DFT (PBE) gives a (110)-oriented Cr3Si-type Nb3Rh surface a specific surface energy of 2.65 J/m2.
DFT (r2SCAN) predicts that lithium tellurate [P-1] has a crystal density of 4.52 g/cm³ and an energy above the convex hull of competing phases of 8 meV per atom. Experiment gives Li2TeO4 (tetragonal, distorted inverse spinel, P4122) a density of 4.48 g/cm³ (measured density).
G₀W₀@r2SCAN gives scandium oxychloride [R-3m] a theoretical Eg^QP (G₀W₀) of 6.17 eV.
VASP (PBE, initial state) gives F–Si–Si(O)–H dimers at −1% strain a left-atom Si 2p BE shift of 0.56 eV and a Si 2p binding energy shift of the right atom of 0.20 eV.
DFT (LDA) predicts that K3Na3La4O9 [R3m] has an average volume per atom of 16.2 Å³/atom.
r2SCAN+rVV10 gives Ba8Ge8H3 [Cmm2] a ΔHf of -0.67 eV/atom.
DFT (r2SCAN) predicts that SrZnOSe [P63mc] has a net spin moment of 0.00 μ_B/atom.
DFT (r2SCAN) gives RbCu5S3 [P1] (no spin) a ΔHf of -0.40 eV/atom.